Within GW (G₀W₀@r2SCAN), triclinic BiTe<sub>2</sub>Cl<sub>4</sub> in P-1 is found to have a calculated E<sub>g</sub> of 2.54 eV.

The (101) surface plane of tetragonal WNi<sub>3</sub>Zn<sub>2</sub> intermetallic in P4/mmm (7.7 Å thin film) was studied in r2SCAN+SOC, where its calculated E<sub>g</sub> equals 0.00 eV.